Simulation summary

Sc2SbI2 (R-3m, no. 166); r2SCAN+D4; crystallographic density Dx: 5.04 g/cm³; energy relative to competing phases: -30 meV per atom; electronic DOS g(EF): 0.38 per eV per atom
NiMnF6 (nickel manganese fluoride) (R-3, no. 148); r2SCAN+U; crystallographic density Dx: 4.12 g/cm³; energy relative to competing phases: -75 meV per atom
Zr3Tc2Ga (P4/mmm); r²SCAN; crystallographic density Dx: 8.28 g/cm³; energy relative to competing phases: -17 meV per atom; electronic DOS g(EF): 0.46 per eV per atom
Hf3C2N (P-3m1, no. 164); r²SCAN; crystallographic density Dx: 13.00 g/cm³; energy relative to competing phases: 7 meV per atom; cohesive energy per atom: 7.99 eV per atom; electronic DOS g(EF): 0.15 per eV per atom
Cd3ZnS4 (cadmium zinc sulfide) (Pmn21, no. 31); r2SCAN+rVV10; crystallographic density Dx: 4.69 g/cm³; energy relative to competing phases: 4 meV per atom; cohesive energy per atom: 3.08 eV per atom
Fe-Co-Ga compound FeCo6Ga5 (Cmmm, no. 65); r²SCAN; crystallographic density Dx: 9.01 g/cm³; energy relative to competing phases: 20 meV per atom; cohesive energy per atom: 4.12 eV per atom; electronic DOS g(EF): 0.31 per eV per atom
Li-Mg-Bi compound Li4Mg3Bi (Im-3m, no. 229); r2SCAN+rVV10; crystallographic density Dx: 3.20 g/cm³; energy relative to competing phases: 125 meV per atom; cohesive energy per atom: 2.02 eV per atom; electronic DOS g(EF): 0.32 per eV per atom
HfGe (hafnium germanide) (Pnma, no. 62); r²SCAN; crystallographic density Dx: 11.49 g/cm³; energy relative to competing phases: 2 meV per atom; cohesive energy per atom: 5.81 eV per atom; electronic DOS g(EF): 0.17 per eV per atom
Ga2BiAs (I-42d); r²SCAN; crystallographic density Dx: 6.51 g/cm³; energy relative to competing phases: 33 meV per atom; cohesive energy per atom: 2.91 eV per atom; electronic DOS g(EF): 0.00 per eV per atom
K-Au-Sn compound KAu3Sn3 (Pmmn, no. 59); r²SCAN; crystallographic density Dx: 9.62 g/cm³; energy relative to competing phases: -9 meV per atom; cohesive energy per atom: 3.26 eV per atom; electronic DOS g(EF): 0.35 per eV per atom
Ba5In2Sb6 (barium indium antimonide) (Pbam, no. 55); r2SCAN+rVV10; crystallographic density Dx: 5.53 g/cm³; energy relative to competing phases: -13 meV per atom; cohesive energy per atom: 3.61 eV per atom; vs experiment: density 5.59 g/cm³ (orthorhombic, calculated from lattice parameters)
TlZnAsO4 (P21, no. 4); r²SCAN; crystallographic density Dx: 6.02 g/cm³; energy relative to competing phases: -31 meV per atom; cohesive energy per atom: 3.97 eV per atom
Co-Nb-Ga compound Co2NbGa (F-43m, no. 216); r²SCAN; crystallographic density Dx: 8.56 g/cm³; energy relative to competing phases: 291 meV per atom; cohesive energy per atom: 4.73 eV per atom; electronic DOS g(EF): 0.29 per eV per atom
Nb5Te2 (niobium telluride) (I4/mmm, no. 139); rev-vdW-DF2; crystallographic density Dx: 8.15 g/cm³; energy relative to competing phases: 21 meV per atom; electronic DOS g(EF): 0.96 per eV per atom
Au3TiTe4 (gold titanium telluride) (P2/m, no. 10); r2SCAN+rVV10; crystallographic density Dx: 9.09 g/cm³; energy relative to competing phases: 159 meV per atom; cohesive energy per atom: 3.45 eV per atom; electronic DOS g(EF): 0.58 per eV per atom
Ag2Se (P212121); r²SCAN; crystallographic density Dx: 8.11 g/cm³; energy relative to competing phases: -60 meV per atom; cohesive energy per atom: 2.89 eV per atom; electronic DOS g(EF): 0.02 per eV per atom; vs experiment: density 8.2 g/cm³ (orthorhombic), cohesive energy 2.91 eV per atom (heats of formation)
Ba2CaUO6 (P21/c); r²SCAN; crystallographic density Dx: 6.58 g/cm³; energy relative to competing phases: -51 meV per atom; cohesive energy per atom: 6.26 eV per atom
magnesium selenite (Pnma, no. 62); r²SCAN; crystallographic density Dx: 4.42 g/cm³; energy relative to competing phases: 37 meV per atom; cohesive energy per atom: 4.31 eV per atom
Sc-Os-Au compound Sc2OsAu (Fm-3m, no. 225); r²SCAN; crystallographic density Dx: 11.21 g/cm³; energy relative to competing phases: 99 meV per atom; cohesive energy per atom: 5.50 eV per atom; electronic DOS g(EF): 0.56 per eV per atom
Ba-Rh-Bi compound BaRhBi2 (Cmcm, no. 63); r²SCAN; crystallographic density Dx: 9.06 g/cm³; energy relative to competing phases: -26 meV per atom; cohesive energy per atom: 3.66 eV per atom; electronic DOS g(EF): 0.46 per eV per atom
CuFeV4O12 (copper iron vanadium oxide) (C2, no. 5); r2SCAN+U; crystallographic density Dx: 3.58 g/cm³; energy relative to competing phases: 19 meV per atom
1T-ZrTe2 (P-3m1); r2SCAN+rVV10; crystallographic density Dx: 6.20 g/cm³; energy relative to competing phases: -72 meV per atom; cohesive energy per atom: 4.72 eV per atom; electronic DOS g(EF): 0.20 per eV per atom; vs experiment: density 6.38 g/cm³, cohesive energy 4.58 eV per atom (heats of formation)
Ta3S2 (I4/mmm); vdW-DF-cx; crystallographic density Dx: 12.23 g/cm³; energy relative to competing phases: 115 meV per atom; electronic DOS g(EF): 0.46 per eV per atom
Ti3OsB4 (titanium osmium boride) (Pmmm, no. 47); r²SCAN; crystallographic density Dx: 7.80 g/cm³; energy relative to competing phases: 11 meV per atom; cohesive energy per atom: 6.89 eV per atom; electronic DOS g(EF): 0.19 per eV per atom
β-boron trioxide; r²SCAN; crystallographic density Dx: 3.10 g/cm³; energy relative to competing phases: 11 meV per atom; cohesive energy per atom: 6.71 eV per atom; vs experiment: density 3.11 g/cm³ (B2O3-II); B2O3 (phase not stated): cohesive energy 754.43 kcal/mol (single crystal, atomization enthalpy at 298.15 K)
YIr2Si2 (I4/mmm); r²SCAN; crystallographic density Dx: 10.73 g/cm³; energy relative to competing phases: -95 meV per atom; cohesive energy per atom: 6.72 eV per atom; electronic DOS g(EF): 0.35 per eV per atom
LiHf3Se6 (lithium hafnium selenide) (P-3m1, no. 164); r2SCAN+rVV10; crystallographic density Dx: 7.39 g/cm³; energy relative to competing phases: 14 meV per atom; cohesive energy per atom: 5.31 eV per atom; electronic DOS g(EF): 0.25 per eV per atom
lithium vanadyl silicate (P4/nmm, no. 129); r2SCAN+U; crystallographic density Dx: 3.21 g/cm³; energy relative to competing phases: -5 meV per atom
Hf2Zr2O (hafnium zirconium oxide) (C2/m, no. 12); r²SCAN; crystallographic density Dx: 9.87 g/cm³; energy relative to competing phases: 29 meV per atom; cohesive energy per atom: 6.60 eV per atom; electronic DOS g(EF): 0.43 per eV per atom
AsS2 (P21); r2SCAN+rVV10; crystallographic density Dx: 3.39 g/cm³; energy relative to competing phases: 18 meV per atom; cohesive energy per atom: 3.20 eV per atom
Nb-Pt-Ga compound NbPt6Ga (Fm-3m, no. 225); r²SCAN; crystallographic density Dx: 18.06 g/cm³; energy relative to competing phases: 62 meV per atom; cohesive energy per atom: 5.97 eV per atom; electronic DOS g(EF): 0.30 per eV per atom
PrGeSi (Imma); r²SCAN; crystallographic density Dx: 6.00 g/cm³; energy relative to competing phases: 47 meV per atom; electronic DOS g(EF): 0.37 per eV per atom